Simulation summary

HSE06 predicts that silver tin antimonide (Ag₆SnSb) (space group P6̄m2, No. 187) (remark: doubtful: it includes the strain energy of another functional's geometry) has an enthalpy of mixing ΔH_mix from the P63/mmc end members Ag₃Sn and Ag₃Sb of 7.974 meV/atom.